Simulation summary

| crystal | symmetry | system | theory | result |
|---|---|---|---|---|
| ordered In0.5Ga0.5N | P3m1 | +2% biaxial strain in the (0001) plane | GGA-PBE | lowest zone-center optical phonon frequency (negative if imaginary) 109.0 1/cm |
| ordered Hf0.5Zr0.5GeO4 | Pmmm | - | PET-OMAD-S+D3(BJ) (machine-learned potential) | V/N 11.0 Å³ per atom |